First-principles data

[HSE06] BaSrTe₂O₆ [R3̄, #148]: theoretical electronic band gap = 4.97 eV
[r²SCAN] NaSr₂InI₄Br₂ [P1, #1]: ε_∞ (isotropic average) = 3.399, direction-averaged n(0) = 1.844
[r²SCAN] RbZnP [P6̄m2, #187]: mass density = 3.857 g/cm3, mean NN distance = 2.768 Å, cell length a = 4.076 Å, c lattice constant = 5.440 Å, avg. NN distance at the P site (3 neighbors) = 2.353 Å
[PBEsol] SrAlInSnO6 [R3]: theoretical electronic band gap = 2.89 eV